Calculated properties

formula	space group	case	functional	E_vac − EF [eV]	observed
8H-silicon carbide (10-10)	P63mc, no. 186	outermost layer SiC (out of Si3C3), subsurface Si2C2 (out of Si3C3) and Si2C2	r2SCAN meta-GGA	4.94	SiC (phase not stated): work function = 3.5 eV (effective Richardson value, thermionic emission)